formula	symmetry	case	functional	result	experiment
Cu5 Mo1	P4/mmm	Pd-on-Cu substitution (site 2 of 3), 1 out of 45	r2SCAN meta-GGA	a-axis lattice constant 2.560 angstrom; c lattice constant 11.20 angstrom; average nearest-neighbor distance at the 12-coordinate dopant site 2.582 angstrom; relative change in volume per atom 0.601 %	-
Ge2 S1 Sn1 Te2	P3m1	Pb-on-Ge substitution (next to 3 S and 3 Te), 1 out of 8	r2SCAN meta-GGA	a-axis lattice constant 4.186 angstrom; c lattice constant 11.09 angstrom; average nearest-neighbor distance at the 6-coordinate dopant site 3.098 angstrom; relative change in volume per atom 2.585 %	-
Ca1 I6 Sr2	-	freestanding sheet	HSE06 hybrid DFT	a-axis lattice constant 4.720 angstrom; lattice parameter b 24.60 angstrom; thickness between the outermost atoms 3.601 angstrom	-
Fr3 Mn1 O4	Imm2	-	r2SCAN meta-GGA	a-axis lattice constant 6.441 angstrom; lattice parameter b 8.995 angstrom; c lattice constant 6.876 angstrom	-
Al1 Ga5 In1 Sb7	Cm	-	r2SCAN meta-GGA	a-axis lattice constant 31.28 angstrom; lattice parameter b 4.387 angstrom; c lattice constant 6.199 angstrom	-
ordered In0.4Al0.6P	C2	Ge-on-In substitution, 1 out of 6	r2SCAN meta-GGA	a-axis lattice constant 12.53 angstrom; lattice parameter b 5.627 angstrom; c lattice constant 8.892 angstrom; average nearest-neighbor distance at the 4-coordinate dopant site 2.465 angstrom; relative change in volume per atom -0.797 %	-
Al2 Ga5 N8 Sc1	Cm	Si-on-Ga substitution (site 5 of 5), 1 out of 10	r2SCAN meta-GGA	a-axis lattice constant 21.40 angstrom; lattice parameter b 3.198 angstrom; c lattice constant 5.546 angstrom; average nearest-neighbor distance at the 4-coordinate dopant site 1.793 angstrom; relative change in volume per atom -0.156 %	-
ordered Hf0.25Ti0.75N	C2/m	Mo-on-Ti substitution (site 2 of 3), 1 out of 18	r2SCAN meta-GGA	a-axis lattice constant 10.12 angstrom; lattice parameter b 3.059 angstrom; c lattice constant 10.61 angstrom; average nearest-neighbor distance at the 6-coordinate dopant site 2.215 angstrom; relative change in volume per atom 0.295 %	-
Ti2ZnN	P63/mmc	Au substituting for Ti, 1 in 16	r2SCAN meta-GGA	a-axis lattice constant 3.002 angstrom; c lattice constant 13.53 angstrom; average nearest-neighbor distance at the 3-coordinate dopant site 2.517 angstrom; relative change in volume per atom 1.474 %	-
alpha-anhydrous magnesium chloride	R-3m	-	HSE06+D3	a-axis lattice constant 3.631 angstrom; c lattice constant 18.03 angstrom; theoretical density 2.304 g/cm3; mean nearest-neighbour distance 2.499 angstrom; average interlayer spacing 6.011 angstrom	a = 3.632, c = 17.795 Å, density 2320 kg/m³ (hexagonal, 298 K)
epsilon-indium(II) selenide	-	Pb-on-Se substitution (site 1 of 2), 1 out of 16	r²SCAN+rVV10	a-axis lattice constant 4.002 angstrom; c lattice constant 17.22 angstrom; average nearest-neighbor distance at the 3-coordinate dopant site 3.036 angstrom; relative change in volume per atom 1.393 %	-
As1 Ga6 N5	Cm	-	r2SCAN meta-GGA	a-axis lattice constant 17.36 angstrom; lattice parameter b 3.301 angstrom; c lattice constant 5.410 angstrom	-
thortveitite-type lutetium disilicate	-	Ni-on-Si substitution, 1 out of 6	HSE06 hybrid DFT	a-axis lattice constant 6.799 angstrom; lattice parameter b 8.899 angstrom; c lattice constant 4.771 angstrom; average nearest-neighbor distance at the 4-coordinate dopant site 1.761 angstrom; relative change in volume per atom 1.641 %	-
ordered Sc0.5Al0.5N	P2/m	Cd-on-Al substitution (site 2 of 2), 1 out of 6	r2SCAN meta-GGA	a-axis lattice constant 5.312 angstrom; lattice parameter b 3.078 angstrom; c lattice constant 7.559 angstrom; average nearest-neighbor distance at the 6-coordinate dopant site 2.256 angstrom; relative change in volume per atom 4.171 %	-
La6 P2 Se3 Sn1	P-1	S-on-Se substitution (site 1 of 2), 1 out of 9	r2SCAN meta-GGA	a-axis lattice constant 4.363 angstrom; lattice parameter b 8.743 angstrom; c lattice constant 9.767 angstrom; average nearest-neighbor distance at the 6-coordinate dopant site 3.046 angstrom; relative change in volume per atom -0.626 %	-
Mo2VSe5Te	Cm	-	r²SCAN+D3(BJ)	a-axis lattice constant 16.23 angstrom; lattice parameter b 3.348 angstrom; c lattice constant 7.647 angstrom; theoretical density 6.632 g/cm3; mean nearest-neighbour distance 2.525 angstrom; β (conventional cell) 112.8 degrees	-
Ca2SnO4	Pbam	B substituting for Sn, 1 in 4	r2SCAN meta-GGA	a-axis lattice constant 5.809 angstrom; lattice parameter b 9.332 angstrom; c lattice constant 3.326 angstrom; average nearest-neighbor distance at the 6-coordinate dopant site 2.107 angstrom; relative change in volume per atom -1.283 %	-
Co3 Ir5	Cmmm	-	r2SCAN meta-GGA	a-axis lattice constant 7.416 angstrom; lattice parameter b 7.583 angstrom; c lattice constant 3.744 angstrom	-
Fr1 I4 Tl3	Cmmm	In-on-Tl substitution (site 1 of 2), 1 out of 12	r2SCAN meta-GGA	a-axis lattice constant 10.35 angstrom; lattice parameter b 14.55 angstrom; c lattice constant 5.122 angstrom; average nearest-neighbor distance at the 6-coordinate dopant site 3.472 angstrom; relative change in volume per atom -0.166 %	-
Cd3 Hg3 Mg1 Te7	Cm	-	DFT (PBEsol)	a-axis lattice constant 7.962 angstrom; lattice parameter b 4.597 angstrom; c lattice constant 26.28 angstrom	-
chalcopyrite CuBSe2	I-42d	Au-on-B substitution, 1 out of 10	r2SCAN meta-GGA	a-axis lattice constant 5.314 angstrom; c lattice constant 9.900 angstrom; average nearest-neighbor distance at the 4-coordinate dopant site 2.488 angstrom; relative change in volume per atom 3.416 %	-
rock salt yttrium(III) nitride	-	Ru-on-Y substitution, doped with 6.25% ruthenium	r2SCAN meta-GGA	a-axis lattice constant 4.851 angstrom; average nearest-neighbor distance at the 6-coordinate dopant site 2.376 angstrom; relative change in volume per atom -2.744 %	-
B2 P1 Ta5	Fmmm	-	r2SCAN meta-GGA	a-axis lattice constant 8.723 angstrom; lattice parameter b 8.723 angstrom; c lattice constant 11.47 angstrom	-
Cd2Si2PAs3	C2	S substituting for P, 1 in 4	r2SCAN meta-GGA	a-axis lattice constant 12.41 angstrom; lattice parameter b 5.853 angstrom; c lattice constant 5.882 angstrom; average nearest-neighbor distance at the 4-coordinate dopant site 2.513 angstrom; relative change in volume per atom 0.779 %	-